Computed values

With DFT (r2SCAN), we obtain for Gd2ZnO4(311) [C2/m, #12] (outermost layer Gd2ZnO, subsurface 3 O, from the bulk band edges) an E_vac − E_CBM of 1.64 eV.

Calculations on the (10-10) surface of Sr4Zn3F14 [P-62m] (ending in F over Sr2ZnF4, from the bulk band edges) with DFT (r2SCAN) yield an E_vac − E_CBM of 1.86 eV.

With r2SCAN+rVV10, we obtain for the (110) surface of CuC4ONH7Cl [C2/m] (ending in O over H, from the bulk band edges) an E_vac − E_CBM of 2.59 eV.

With hybrid DFT (HSE06), we obtain for HgZnS2(110) [Pmc2_1, #26] (outermost layer HgZnS2, subsurface HgZnS2, from the bulk band edges) an E_vac − E_CBM of 4.75 eV.

Calculations on C8H4N4O2Pb(111) [C222_1, #20] (outermost layer H, subsurface N, from the bulk band edges) with r2SCAN+rVV10 yield an E_vac − E_CBM of 3.04 eV.

With hybrid DFT (HSE06), we obtain for CoB2S4O16(10-2) [P2_1/c, #14] (outermost layer a half layer of O, subsurface a half layer of O and S, from the bulk band edges) an E_vac − E_CBM of 4.66 eV.

With hybrid DFT (HSE06), we obtain for the (110) surface of Be2TeSe [P-4m2] (ending in half a plane of Be over TeSe, from the bulk band edges) an E_vac − E_CBM of 3.70 eV.

With DFT (r2SCAN), we obtain for Sn2OF5(001) [C2/m, #12] (outermost layer a half layer of Sn, subsurface F, from the bulk band edges) an E_vac − E_CBM of 4.46 eV.

Calculations on Ga3AlN4(10-1) [Cm, #8] (outermost layer Ga2N2, subsurface GaAlN2, from the bulk band edges) with hybrid DFT (HSE06) yield an E_vac − E_CBM of 2.69 eV.

Calculations on melilite-type Ba2CuGe2O7(201) (outermost layer O, subsurface O, O, O, Ge, Ge and Ba2O, from the bulk band edges) with hybrid DFT (HSE06) yield an E_vac − E_CBM of 3.65 eV.

With hybrid DFT (HSE06), we obtain for Ti2Fe2RhIrAl2(101) [P-4m2, #115] (outermost layer 2 Fe, subsurface 2 Al, from the bulk band edges) an E_vac − E_CBM of 2.82 eV.

Calculations on the (11-20) surface of Sc7CBr12 [R3] (ending in Br over Br and Br, from the bulk band edges) with r2SCAN+rVV10 yield an E_vac − E_CBM of 4.04 eV.

Calculations on Ca5SnTe6(131) [C2/m, #12] (outermost layer Ca5SnTe6, subsurface Ca5SnTe6, from the bulk band edges) with hybrid DFT (HSE06) yield an E_vac − E_CBM of 2.52 eV.

Calculations on lanthanum aluminate(001) [Imma, #74] (outermost layer a half layer of O, subsurface O, from the bulk band edges) with DFT (r2SCAN) yield an E_vac − E_CBM of 2.57 eV.

Calculations on MnC2O4·2H2O(20-1) [C2/c, #15] (outermost layer MnC2O4, subsurface 2 H, from the bulk band edges) with hybrid DFT (HSE06) yield an E_vac − E_CBM of 2.53 eV.

Calculations on BiCuO3(100) [Pnma, #62] (outermost layer Bi, subsurface 2 O, from the bulk band edges) with DFT (r2SCAN) yield an E_vac − E_CBM of 3.43 eV.

With DFT (r2SCAN), we obtain for the (0001) surface of BaZn2V2O8 [P-3] (ending in half a plane of Ba over 3 O, from the bulk band edges) an E_vac − E_CBM of 1.23 eV.

With DFT (r2SCAN), we obtain for AgSiTeO6(110) [C2/c, #15] (outermost layer Si, subsurface 2 O (out of TeO2), O, O, Te (out of TeO2) and Ag2O4, from the bulk band edges) an E_vac − E_CBM of 5.58 eV.

Calculations on CdZnTe2(11-1) [Cm, #8] (outermost layer CdZnTe2, subsurface CdZnTe2, from the bulk band edges) with hybrid DFT (HSE06) yield an E_vac − E_CBM of 3.85 eV.

Calculations on the (11-20) surface of CaLaPS [R3m] (ending in CaLaPS over CaLaPS, from the bulk band edges) with hybrid DFT (HSE06) yield an E_vac − E_CBM of 3.01 eV.

With r2SCAN+rVV10, we obtain for cesium bismuth bromide(0001) [P-3m1, #164] (outermost layer CsBr3, subsurface Bi, from the bulk band edges) an E_vac − E_CBM of 3.50 eV.

Calculations on the (21-34) surface of TiNb3O6 [R-3] (ending in TiNb3O6 over TiNb3O6, from the bulk band edges) with r2SCAN+U yield an E_vac − E_CBM of 3.21 eV.

With r2SCAN+U, we obtain for trirutile LiFe2F6(110) [P4_2nm, #102] (outermost layer 3 F, subsurface Li2Fe4F6, from the bulk band edges) an E_vac − E_CBM of 5.11 eV.

Calculations on BaTa2V2O11(0001) [R-3m, #166] (outermost layer a half layer of Ba, subsurface O, from the bulk band edges) with hybrid DFT (HSE06) yield an E_vac − E_CBM of 2.22 eV.

Calculations on Mn(H2PO4)2·2H2O(11-1) [P2_1/c, #14] (outermost layer H, subsurface a half layer of O, O, H, P, H, H2O, O, a half layer of O, H, H, O, O and O, from the bulk band edges) with r2SCAN+U+rVV10 yield an E_vac − E_CBM of 1.29 eV.

Calculations on the (001) surface of C3H12Li2N6O7S [C2/c] (ending in half a plane of H over half a plane of H, HON, H, N, Li, H2O, C3O3N2S, H2O, Li, N, H, HON and 2 H, from the bulk band edges) with r2SCAN+rVV10 yield an E_vac − E_CBM of 0.39 eV.

With hybrid DFT (HSE06), we obtain for the (10-10) surface of Y2AgCuO4 [P-6m2] (ending in CuO2 over 2 Y, from the bulk band edges) an E_vac − E_CBM of 2.25 eV.

Calculations on Nowotny–Juza LiCdAs(100) (outermost layer a half layer of LiCd, subsurface As, from the bulk band edges) with DFT (r2SCAN) yield an E_vac − E_CBM of 3.09 eV.

Calculations on LaYV2O8(101) [I-4m2, #119] (outermost layer Y, subsurface 2 O, from the bulk band edges) with hybrid DFT (HSE06) yield an E_vac − E_CBM of 2.43 eV.

With hybrid DFT (HSE06), we obtain for calcium magnesium pyrophosphate(101) [P-1, #2] (outermost layer 2 O, subsurface Mg, from the bulk band edges) an E_vac − E_CBM of 1.50 eV.

Calculations on the (100) surface of Ba3B6O11F2 [P21] (ending in O over 2 Ba, from the bulk band edges) with hybrid DFT (HSE06) yield an E_vac − E_CBM of -1.16 eV.

Calculations on the (10-1) surface of ScRhO3 [P21/c] (ending in half a plane of O over Sc, from the bulk band edges) with hybrid DFT (HSE06) yield an E_vac − E_CBM of 2.81 eV.